DFT results

Calculations on Cd2Ca (Imma) with r2SCAN yield a Δa/a (%) per 1% ΔV/V of 0.24, a Δb/b (%) per 1% ΔV/V of 0.58 and a % change in c per 1% change in cell volume of 0.18.

Calculations on tetragonal Ti3Bi4O12 with r2SCAN yield a Δa/a (%) per 1% ΔV/V of 0.20 and a % change in c per 1% change in cell volume of 0.59.

Calculations on Hg4MgSe5 (I-4m2) with r2SCAN+rVV10 yield a Δa/a (%) per 1% ΔV/V of 0.32 and a % change in c per 1% change in cell volume of 0.37.

Calculations on Nb2Y5O12 (C2/m) with r2SCAN yield a Δa/a (%) per 1% ΔV/V of 0.30, a Δb/b (%) per 1% ΔV/V of 0.34 and a % change in c per 1% change in cell volume of 0.36.

With r2SCAN, we obtain for hexagonal Ni2In (P63/mmc) a Δa/a (%) per 1% ΔV/V of 0.31 and a % change in c per 1% change in cell volume of 0.37.

Calculations on B-V2O5 with r2SCAN yield a Δa/a (%) per 1% ΔV/V of 0.13, a Δb/b (%) per 1% ΔV/V of 0.26 and a % change in c per 1% change in cell volume of 0.54.

With r2SCAN, we obtain for Ta5B6 (Cmmm) a Δa/a (%) per 1% ΔV/V of 0.32, a Δb/b (%) per 1% ΔV/V of 0.33 and a % change in c per 1% change in cell volume of 0.35.

With r2SCAN, we obtain for IrSbS (Pca21) a Δa/a (%) per 1% ΔV/V of 0.34, a Δb/b (%) per 1% ΔV/V of 0.32 and a % change in c per 1% change in cell volume of 0.34.

Calculations on CuY3O (Cmcm) with r2SCAN yield a Δa/a (%) per 1% ΔV/V of 0.28, a Δb/b (%) per 1% ΔV/V of 0.34 and a % change in c per 1% change in cell volume of 0.38.

With r2SCAN+U, we obtain for ZnMn3O7 (R-3) a Δa/a (%) per 1% ΔV/V of 0.14 and a % change in c per 1% change in cell volume of 0.72.

With r2SCAN+U, we obtain for Mn2La3Sb3O14 (R-3m) a Δa/a (%) per 1% ΔV/V of 0.34 and a % change in c per 1% change in cell volume of 0.31.

With r2SCAN, we obtain for Cu4Y3Si4 (Immm) a Δa/a (%) per 1% ΔV/V of 0.31, a Δb/b (%) per 1% ΔV/V of 0.35 and a % change in c per 1% change in cell volume of 0.34.

Calculations on SrCaGa4O8 (Imm2) with r2SCAN yield a Δa/a (%) per 1% ΔV/V of 0.42, a Δb/b (%) per 1% ΔV/V of 0.27 and a % change in c per 1% change in cell volume of 0.31.

With r2SCAN+rVV10, we obtain for WSe2 (P63mc) a Δa/a (%) per 1% ΔV/V of 0.10 and a % change in c per 1% change in cell volume of 0.80.

With r2SCAN+rVV10, we obtain for beta-GaS a Δa/a (%) per 1% ΔV/V of 0.12 and a % change in c per 1% change in cell volume of 0.76.

With r2SCAN, we obtain for Sr6Ge5N2 (Pmmn) a Δa/a (%) per 1% ΔV/V of 0.31, a Δb/b (%) per 1% ΔV/V of 0.32 and a % change in c per 1% change in cell volume of 0.38.

With r2SCAN+U, we obtain for NiGd2O4 (I4/mmm) a Δa/a (%) per 1% ΔV/V of 0.37 and a % change in c per 1% change in cell volume of 0.25.

Calculations on 2H-SnS2 (P-3m1) with r2SCAN+rVV10 yield a Δa/a (%) per 1% ΔV/V of 0.09 and a % change in c per 1% change in cell volume of 0.82.

With r2SCAN, we obtain for Gd3WO9B (P63) a Δa/a (%) per 1% ΔV/V of 0.34 and a % change in c per 1% change in cell volume of 0.32.

Calculations on PdY (Cmcm) with r2SCAN yield a Δa/a (%) per 1% ΔV/V of 0.51, a Δb/b (%) per 1% ΔV/V of 0.29 and a % change in c per 1% change in cell volume of 0.20.

With r2SCAN, we obtain for Be2SrN2 (I4/mcm) a Δa/a (%) per 1% ΔV/V of 0.18 and a % change in c per 1% change in cell volume of 0.64.

With r2SCAN, we obtain for NiNa5O2S (P4/mmm) a Δa/a (%) per 1% ΔV/V of 0.40 and a % change in c per 1% change in cell volume of 0.20.

Calculations on BaRhGe3 (I4mm) with r2SCAN yield a Δa/a (%) per 1% ΔV/V of 0.34 and a % change in c per 1% change in cell volume of 0.32.

Calculations on SrAuIn (Pnma) with r2SCAN yield a Δa/a (%) per 1% ΔV/V of 0.41, a Δb/b (%) per 1% ΔV/V of 0.31 and a % change in c per 1% change in cell volume of 0.28.